DFT results

DFT-PBEsol predicts that Ca6Mg2N (Fm-3m) has an energy of formation of -0.33 eV per atom. r²SCAN+rVV10 gives a free-standing 2D crystal of rhombohedral TiSnPtS6 (R3) (3L) a mean electron mass of 0.99 electron masses. DFT-PBEsol gives the (110) surface of La4YSe5 (I4/mmm) (11.9 Å film) a work function of 2.56 eV. DFT (r2SCAN) predicts that Pt substituting for Au (next to 9 Au, 1 La and 4 Zn) in LaAu7Zn5 (C2) (1 in 14) has a substitution energy of -0.33 eV.